DFT results

When the band of the O-H stretch of hydrogen-bonded OH bonded to Si (the 2nd highest in wavenumber of 3 such; one mode per cell) at the reacting site before the step O-H* + O-SiMe2(NMe2)* → (O)2SiMe2* + HNMe2 (earlier: SiMe2(NMe2)2 binds at O-H and loses NMe2 as HNMe2) on amorphous SiO2 with 4.1 OH per nm² (1.5 nm² cell) is calculated with r²SCAN+rVV10 (remark: such values missed their lab check in r2SCAN+rVV10; one small patch, and a learned potential made the glass), the harmonic frequency is 3451 cm^-1 and the harmonic frequency of the deuterated isotopologue (D replacing H) is 2516 cm^-1.
When a pair made of a fluorine substitutional on carbon and a boron substitutional on silicon (F_C–B_Si) in 4H-CSi (4H polytype, charge +2, Cs symmetry, local vibrational mode: the 2nd highest of 2, mostly of atoms other than the defect's B and F, in a phonon gap) is calculated with RPBE at r²SCAN's lattice (remark: its lab check passed, but had no case like this), the harmonic vibrational frequency is 684 cm^-1.
We ran rev-vdW-DF2 on the band of the O-H stretch of hydrogen-bonded OH bonded to Ge (one mode per cell) at the reacting site after the step O-H* + Hf(NEtMe)4 → O-Hf(NEtMe)3* + HNEtMe on OH/H-terminated Ge(100)-(2×1) (one of each per dimer, all OH on the same side of the dimer row) (1.3 nm² cell) (remark: the product may have lower forms) and found that its harmonic frequency is 3108 cm^-1.
When a pair made of an oxygen substitutional on nitrogen and a beryllium substitutional on gallium (O_N–Be_Ga) in alpha-GaN (charge 0, C3v symmetry, local vibrational mode: the highest of 4, 2-fold degenerate) is calculated with RPBE at r²SCAN's lattice (remark: may lie within the host's longitudinal optical band), the harmonic vibrational frequency is 743 cm^-1.
When C on O's site next to Si on Zr's site in monoclinic ZrO2 in P21/c (charge +4, at a 3-fold site of O, C1 symmetry, local vibrational mode: the highest of 3, mainly a stretch of O-C) is calculated with HSE06 at r²SCAN's lattice (remark: its lab check passed, but had no case like this), the harmonic vibrational frequency is 1575 cm^-1.
When the band of the rock of CH3 bonded to Si (the lower in wavenumber of 2 such; 2 modes per cell) at the reacting site after the step C-H* + SiMe3(NMe2) → C-SiMe3* + HNMe2 on diamond(111) with one C–H bond at each surface C atom (0.9 nm² cell) is calculated with r²SCAN+rVV10 (remark: the product may have lower forms), the intensity-weighted harmonic frequency ΣI_iω_i/ΣI_i is 778 cm^-1.
We ran PBEsol at r²SCAN's lattice on an aluminum substitutional on zinc (Al_Zn) in zincblende SeZn (charge +1, Td symmetry, local vibrational mode: the only one, 3-fold degenerate) and found that its ω_harm (64-site cell, 1 k-point) is 338 cm^-1.
We ran r²SCAN on a pair made of a fluorine substitutional on oxygen and a carbon substitutional on aluminum (F_O–C_Al) in α-Al2O3 (charge +2, C1 symmetry, local vibrational mode: the highest of 3) (remark: its lab check passed, but had no case like this) and found that its harmonic vibrational frequency is 1409 cm^-1 and its harmonic frequency with ¹³C substituted for ¹²C at the defect C atom is 1368 cm^-1.
We ran r²SCAN+rVV10 on the band of the rock of NH2 bonded to Mo (one mode per cell) at the reacting site after the step N-MoCl4* + NH3 → N-MoCl3(NH2)* + HCl (earlier: MoCl5 binds at N-H and loses Cl as HCl; one surface proton had also moved) on β-Si3N4(0001) with surface densities of 6.0 nm⁻² for NH2 and 6.0 nm⁻² for NH (1.5 nm² cell) (remark: such values missed their lab check in r2SCAN+rVV10; the product may have lower forms) and found that its harmonic frequency is 769 cm^-1 and its harmonic frequency of the deuterated isotopologue (D replacing H) is 576 cm^-1.
We ran ωB97X-D3(BJ) on gaseous BiCl2 (name: bismuth dichloride) and found that its harmonic wavenumber of normal mode 1 of 3 in order of increasing frequency is 110 cm^-1, its harmonic wavenumber of normal mode 2 of 3 in order of increasing frequency is 344 cm^-1 and its harmonic wavenumber of normal mode 3 of 3 in order of increasing frequency is 363 cm^-1.
We ran GGA-PBEsol on the band of the O-C stretch of CH3 bonded to O (mixed with the skeletal bend at Si bonded to C, two O and Si; 3 modes per cell) at the reacting site after the step Si-H* + Si(nPr)(OMe)3 → Si-Si(nPr)(OMe)2* + MeOH on Si(100)-(2×1), with one H on each dimer atom (1.2 nm² cell) (remark: the product may have lower forms) and found that its intensity-weighted harmonic frequency ΣI_iω_i/ΣI_i is 1077 cm^-1.
When the band of the symmetric Pt-O stretch of O bonded to three Pt (4 modes per cell) on Pt(111), with a quarter layer of O in fcc hollows (2×2) (1.1 nm² cell) is calculated with rev-vdW-DF2 (remark: such values missed their lab check in r2SCAN+rVV10), the intensity-weighted harmonic frequency ΣI_iω_i/ΣI_i is 483 cm^-1.
When a pair made of the hydrogen interstitial and a titanium substitutional on hafnium (H_i–Ti_Hf) in zircon-type HfO4Si (charge +1, C1 symmetry, local vibrational mode: the 2nd highest of 4, a bend or wag of H across its bond to O) is calculated with r²SCAN (remark: may lie within the host's longitudinal optical band), the harmonic vibrational frequency is 1166 cm^-1.
When the band of the symmetric C-H stretch of CH3 bonded to C (one mode per cell) at the reacting site before the step Et* + H* → C2H6 (earlier: C2H6 dissociates at a bond to H) on bare Ru(0001) (1.0 nm² cell) is calculated with r²SCAN+rVV10 (remark: such values missed their lab check in r2SCAN+rVV10), the harmonic frequency is 2998 cm^-1, the band position with Morse anharmonic correction is 2867 cm^-1 and the harmonic frequency of the deuterated isotopologue (D replacing H) is 2154 cm^-1.
When gaseous CdBr2⁻ (doublet, anion of: cadmium dibromide) is calculated with ωB97X-D3(BJ), the harmonic wavenumber of normal mode 1 of 3 in order of increasing frequency is 49 cm^-1, the harmonic wavenumber of normal mode 2 of 3 in order of increasing frequency is 170 cm^-1 and the harmonic wavenumber of normal mode 3 of 3 in order of increasing frequency is 192 cm^-1.
We ran GGA-PBEsol on the band of the symmetric N-H stretch of weakly hydrogen-bonded NH2 bonded to Al (4 modes per cell) at the reacting site before the step N-H* + Hf(NMe2)4 → N-Hf(NMe2)3* + HNMe2 on AlN(10-10), with one NH2 on each top Al and one H on each top N (0.9 nm² cell) and found that its intensity-weighted harmonic frequency ΣI_iω_i/ΣI_i is 3308 cm^-1.